Computed values

Cs2GeCl4Br2 [I4/mmm], (100) surface, 11.1 Å film by AM05 → ionization potential 6.32 eV
(001)-oriented tetragonal Cd4MgO5 surface [I4/m, No. 87], 6.9 Å thin film by r2SCAN meta-GGA → ionization potential 4.97 eV
Cd2Zn3S3Se2 [Imm2], (100) surface, 6.0 Å film by HSEsol+SOC → ionization potential 6.27 eV
CdZn2Se3 [P31m], (10-10) surface, 12.2 Å film by DFT (PBEsol) → ionization potential 5.66 eV